Calculated properties

Calculations on the dissociation step *CCCHCHCCO → *CCHCHCC + *CO on the (111) facet of Mo with harmonic transition-state theory on r²SCAN+rVV10//rev-vdW-DF2 (remark: the same calculation in rev-vdW-DF2 missed its lab check on barriers; the saddle has no imaginary mode on a rigid slab; a lower minimum than the products' lies just after the saddle) yield a log10 of the reverse reaction rate per site in s⁻¹ at unit coverages and 300 °C of 11.1.

With harmonic transition-state theory on r²SCAN+rVV10//rev-vdW-DF2, we obtain for the reaction Si2H6* → 2 SiH3* on Mo/Si-terminated tetragonal MoSi2(110) (remark: the same calculation in rev-vdW-DF2 missed its lab check on barriers; it probably has a faster way to split) a log10 of the reverse reaction rate per site in s⁻¹ at unit coverages and 300 °C of 9.4 and a log10 of the reactive sticking coefficient at 300 °C of 0.0.

Calculations on the N₂H₄* + F* → NH₂NH* + HF* step on the (0001) surface of Ru with harmonic transition-state theory on optB88-vdW//rev-vdW-DF2 (remark: the same calculation in rev-vdW-DF2 missed its lab check on barriers; a lower minimum than the products' lies just after the saddle) yield a log10 of the reverse reaction rate per site in s⁻¹ at unit coverages and 300 °C of 9.7.

With harmonic transition-state theory on RPBE//rev-vdW-DF2, we obtain for the reaction Cu(Cp)* → Cu* + (Cp)* on Al-terminated θ-CuAl2(001) (remark: the surface itself rearranges; the saddle has no imaginary mode on a rigid slab) a log10 of the reverse reaction rate per site in s⁻¹ at unit coverages and 300 °C of 9.9.

With harmonic transition-state theory on rev-vdW-DF2, we obtain for hydrogen transfer from adsorbed Ta(NH₃)Cl₄ to the N-terminated ε-TaN(101̄1) surface to form adsorbed Ta(NH₂)Cl₄ (remark: this method missed its lab check on barriers; a bond is so stretched that an adsorbate may be little more than its pieces) a log10 of the reverse reaction rate per site in s⁻¹ at unit coverages and 300 °C of -4.7.

With harmonic transition-state theory on r²SCAN+rVV10//rev-vdW-DF2, we obtain for the reaction PtCl(CO)2* → PtCl(CO)* + CO* on Si-terminated PtSi(011) (axes b < a < c) (remark: the same calculation in rev-vdW-DF2 missed its lab check on barriers; the barrier may be too low, as DFT didn't follow the whole path) a log10 of the reverse reaction rate per site in s⁻¹ at unit coverages and 300 °C of 3.0.

Calculations on *SiHI₂ → *SiI₂ + *H on the Ni/Si-terminated NiSi(111) facet with harmonic transition-state theory on optB88-vdW//rev-vdW-DF2 (remark: the same calculation in rev-vdW-DF2 missed its lab check on barriers; the surface itself rearranges; a bond is so stretched that an adsorbate may be little more than its pieces; no saddle, as the path falls straight to the products) yield a log10 of the reverse reaction rate per site in s⁻¹ at unit coverages and 300 °C of 4.7.

Calculations on SiBr₄* dissociation to SiBr₃* + Br* at the (110) surface of tungsten with harmonic transition-state theory on RPBE//rev-vdW-DF2 (remark: it probably has a faster way to split; no saddle, as the path falls straight to the products; a reactant or product has no intact minimum; further bonds break past the saddle) yield a log10 of the reverse reaction rate per site in s⁻¹ at unit coverages and 300 °C of 6.3.